Formula  Symmetry  Case  Theory  Remark  E_surf [J/m^2]
SnGeO4  P21/c  (001) surface, 5.0 Å film  SevenNet-l3i5 (machine-learned potential)  -  1.0
β-antimony dioxide(001) surface  C2/c, no. 15  6.5 Å thick film  PBE+D3(BJ)  doubtful: it includes the strain energy of another functional's geometry  1.4